Computed values

formula; symmetry; case; method; remark; result
Ca2InSn; P4/mmm, no. 123; -; DFT-r2SCAN; doubtful; mean Fermi velocity 7.361 10⁵ m/s
C3GeSi6; R3m, no. 160; -; PET-OMat-S (machine-learned potential); -; volume 14.2 Å³ per atom
Mg2Sc2Cu; I4/mmm, no. 139; uniaxial [100] strain of -1.5%, laterally clamped; HSE03; -; density of states within about 0.2 eV of the Fermi level 0.478 states/eV per atom
Mg2Zn4Se3S2Te; P1, no. 1; -; DFT-r2SCAN; -; formation energy -1.03 eV per atom
Mg3ScGaO6; R3m, no. 160; -; DFT-PBEsol; -; "elastic constant C13 96.63 GPa; elastic constant C33 230.0 GPa; elastic constant C44 55.74 GPa; Poisson's ratio (Hill average) 0.325; longitudinal speed of sound in a polycrystal 7.778 km/s; transverse speed of sound in a polycrystal 3.962 km/s"
Nb4Co4Ga2BiSb; I-4; -; HSEsol; without LO-TO splitting; highest zone-center phonon 304 cm⁻¹
Ag4Al3; Immm, no. 71; (001) in-plane biaxial strain of +1%; EAM (force field); doubtful: it relaxed to a cell whose proportions differ from the given one's by over 8%; volume 16.9 Å³ per atom
RhCu2; P-3m1, no. 164; -; DFT-PBEsol; -; phonon-limited resistivity at 300 K 8.9 μΩ cm